{"formula": "HCl-mediated Si–N bond cleavage in the Si(OH)₃-NHSiH₃ cluster model of SiN_x in water", "case": "alternative to the most favorable pathway found, direct with no intermediate adduct, 3 additional explicit H₂O, 1 M preformed etchant complex", "xc": "PBE0-D3(BJ)/SMD//B3LYP-D4", "remark": "this method missed its lab check; ωB97M-V's Si-N barriers are far below those from measured etch rates", "overall free-energy barrier ΔG‡ (25 °C, largest climb from the reactants or any earlier minimum) [kJ mol⁻¹]": 56.4}
{"formula": "the aqueous cleavage of the Si-Cl bond of Si(OSiH3)2(OH)-Cl (a cluster model of SiO2 with leftover Cl) by water", "case": "3 further explicit waters, in pure water, associative path", "xc": "ωB97M-V/C-PCM//B3LYP-D4", "remark": "this method missed its lab check", "overall free-energy barrier ΔG‡ (25 °C, largest climb from the reactants or any earlier minimum) [kJ mol⁻¹]": 43.6, "decadic logarithm of the Eyring–Polanyi rate per bond in s⁻¹ at 25 °C in neat water": 5.2}
{"formula": "the aqueous oxidation of the Si-Ge bond of Si(GeH3)3-GeH3 (a cluster model of SiGe) by HO2⁻", "case": "3 further explicit waters, etchant at 1 mol/L, multistep oxidation", "xc": "LC-ωPBE-D3(BJ)/SMD//B3LYP-D4", "remark": "this method missed its lab check; ωB97M-V's barriers for Ge and SiGe are far above those from measured etch rates", "overall free-energy barrier ΔG‡ (25 °C, largest climb from the reactants or any earlier minimum) [kJ mol⁻¹]": 103.1, "base-10 logarithm of the per-bond Eyring rate in s⁻¹ at 25 °C and an etchant concentration of 1 mol L⁻¹": -5.3}
{"formula": "F⁻-mediated splitting of Si(OSiH₃)(OH)F-OSiH₃ (SiO₂ model cluster) at its Si–O bond under aqueous conditions", "case": "3 extra explicit H2O, [etchant] = 1 M, associative pathway", "xc": "ωB97M-V/SMD//B3LYP-D4", "remark": "this method missed its lab check", "overall free-energy barrier ΔG‡ (25 °C, largest climb from the reactants or any earlier minimum) [kJ mol⁻¹]": 69.5, "base-10 logarithm of the per-bond Eyring rate in s⁻¹ at 25 °C and an etchant concentration of 1 mol L⁻¹": 0.6, "per-bond log_10(k_TST/L mol⁻¹ s⁻¹) at 25 °C in the dilute limit": 0.6}
{"formula": "Si–O bond cleavage in SiF₃-OSi(OSiH₃)₃ (a cluster model of SiO₂) by H₃PO₄ in aqueous solution", "case": "3 added explicit waters, c(etchant) = 1 mol/L, associative path instead of the lowest path located", "xc": "LC-ωPBE-D3(BJ)/SMD//B3LYP-D4", "remark": "this method missed its lab check", "overall free-energy barrier ΔG‡ (25 °C, largest climb from the reactants or any earlier minimum) [kJ mol⁻¹]": 55.9}
{"formula": "combined attack of HF and H₃O⁺ on a SiH₂(GeH₃)-GeH₃ cluster representing SiGe with Si–Ge bond rupture in aqueous medium", "case": "with 3 extra waters treated explicitly, 1 mol L⁻¹ preassembled etchant, direct pathway involving no adduct", "xc": "r2SCAN-D4/SMD//B3LYP-D4", "remark": "this method missed its lab check; ωB97M-V's barriers for Ge and SiGe are far above those from measured etch rates", "overall free-energy barrier ΔG‡ (25 °C, largest climb from the reactants or any earlier minimum) [kJ mol⁻¹]": 126.7, "decadic logarithm of the Eyring–Polanyi rate per bond in s⁻¹ at 25 °C with the pre-formed etchant complex at 1 mol dm⁻³": -9.4}
{"formula": "aqueous cleavage of the Si-O bond of Si(OH)2-O in the ring Si(OH)2O(SiH2O)4 (a cluster model of SiO2) by water (helped by H3PO4)", "case": "second alternative to the lowest reaction path found, via an associative mechanism, 3 extra explicit waters, c(etchant) = 1 mol/L", "xc": "LC-ωPBE-D3(BJ)/SMD//B3LYP-D4", "remark": "this method missed its lab check", "overall free-energy barrier ΔG‡ (25 °C, largest climb from the reactants or any earlier minimum) [kJ mol⁻¹]": 89.5}
{"formula": "aqueous Ge–Ge hydrolysis of the germanium model cluster GeF₃–GeH₃", "case": "in pure water, 3 extra waters treated explicitly, associative pathway other than the most favorable one found", "xc": "ωB97M-V/C-PCM//B3LYP-D4", "remark": "this method missed its lab check; ωB97M-V's barriers for Ge and SiGe are far above those from measured etch rates", "overall free-energy barrier ΔG‡ (25 °C, largest climb from the reactants or any earlier minimum) [kJ mol⁻¹]": 198.2}
{"formula": "hydrolysis of the Ga–P bond in the GaP cluster model GaCl₂(H₂O)-PH₂ by H2O in aqueous solution", "case": "extra explicit H2O: 3, medium: pure water, reaction: hydrolysis", "xc": "PBE0-D3(BJ)/SMD//B3LYP-D4", "remark": "this method missed its lab check; the metal has fewer neighbors than in many solids, so may react far more easily than its film; the metal may hold too few waters; ωB97M-V's barriers on metals are below measured ones", "overall free-energy barrier ΔG‡ (25 °C, largest climb from the reactants or any earlier minimum) [kJ mol⁻¹]": 50.9, "decadic logarithm of the Eyring–Polanyi rate per bond in s⁻¹ at 25 °C in neat water": 3.9}
{"formula": "the aqueous cleavage of the B-O bond of B(OH)2-OSi(OH)3 (a cluster model of borosilicate glass) by two HF", "case": "3 further explicit waters, etchant at 1 mol/L, its parts already together, associative path", "xc": "r2SCAN-D4/SMD//B3LYP-D4", "remark": "this method missed its lab check", "overall free-energy barrier ΔG‡ (25 °C, largest climb from the reactants or any earlier minimum) [kJ mol⁻¹]": 38.5, "decadic logarithm of the Eyring–Polanyi rate per bond in s⁻¹ at 25 °C with the pre-formed etchant complex at 1 mol dm⁻³": 6.0}
{"formula": "the aqueous cleavage of the Si-N bond of Si(OH)3-NH2 (a cluster model of silicon nitride) by water", "case": "4 further explicit waters, in pure water, associative path", "xc": "r2SCAN-D4/SMD//B3LYP-D4", "remark": "this method missed its lab check; ωB97M-V's Si-N barriers are far below those from measured etch rates", "overall free-energy barrier ΔG‡ (25 °C, largest climb from the reactants or any earlier minimum) [kJ mol⁻¹]": 34.7, "decadic logarithm of the Eyring–Polanyi rate per bond in s⁻¹ at 25 °C in neat water": 6.7}
{"formula": "the aqueous cleavage of the Si-O bond of Si(CH3)3-OSi(OH)3 (a cluster model of a silylated oxide or low-k film) by F⁻ with NH4⁺", "case": "3 further explicit waters, etchant at 1 mol/L, its parts already together, associative path", "xc": "r2SCAN-D4/SMD//B3LYP-D4", "remark": "this method missed its lab check", "overall free-energy barrier ΔG‡ (25 °C, largest climb from the reactants or any earlier minimum) [kJ mol⁻¹]": 85.9, "decadic logarithm of the Eyring–Polanyi rate per bond in s⁻¹ at 25 °C with the pre-formed etchant complex at 1 mol dm⁻³": -2.3}
{"formula": "the aqueous cleavage of the Si-C bond of Si(OH)3-CH2SiH3 (a cluster model of SiC or SiCO) by F⁻", "case": "2 further explicit waters, etchant at 1 mol/L, associative path", "xc": "LC-ωPBE-D3(BJ)/SMD//B3LYP-D4", "remark": "this method missed its lab check", "overall free-energy barrier ΔG‡ (25 °C, largest climb from the reactants or any earlier minimum) [kJ mol⁻¹]": 135.9, "base-10 logarithm of the per-bond Eyring rate in s⁻¹ at 25 °C and an etchant concentration of 1 mol L⁻¹": -11.0}
{"formula": "Ge-Sn bond oxidation in an aqueous medium with HO₂⁻ as the oxidant (GeSn represented by a Ge(OH)₃-SnH₃ cluster)", "case": "3 additional explicit water molecules, 1 M etchant, stepwise oxidation", "xc": "PBE0-D3(BJ)/SMD//B3LYP-D4", "remark": "this method missed its lab check", "overall free-energy barrier ΔG‡ (25 °C, largest climb from the reactants or any earlier minimum) [kJ mol⁻¹]": 50.2, "base-10 logarithm of the per-bond Eyring rate in s⁻¹ at 25 °C and an etchant concentration of 1 mol L⁻¹": 4.0}
{"formula": "aqueous cleavage of the Si-O bond of Si(OH)3-OSO2OH (a cluster model of SiO2 in sulfuric acid) by water (helped by H3PO4)", "case": "3 added explicit waters, c(etchant) = 1 mol/L, associative path instead of the lowest path located", "xc": "PBE0-D3(BJ)/SMD//B3LYP-D4", "remark": "this method missed its lab check", "overall free-energy barrier ΔG‡ (25 °C, largest climb from the reactants or any earlier minimum) [kJ mol⁻¹]": 46.2}
{"formula": "NH₃-assisted hydrolysis of the Ti–O bond in the TiO₂ cluster model Ti(OH)₃-OTi(OH)₃ in aqueous solution", "case": "hydrolysis in 1 M etchant with 3 extra explicit solvent waters", "xc": "r2SCAN-D4/SMD//B3LYP-D4", "remark": "this method missed its lab check; the metal has fewer neighbors than in many solids, so may react far more easily than its film; the metal may hold too few waters; ωB97M-V's barriers on metals are below measured ones; forms with a further bridge, which can be much lower, were left out", "overall free-energy barrier ΔG‡ (25 °C, largest climb from the reactants or any earlier minimum) [kJ mol⁻¹]": 40.9, "base-10 logarithm of the per-bond Eyring rate in s⁻¹ at 25 °C and an etchant concentration of 1 mol L⁻¹": 5.6}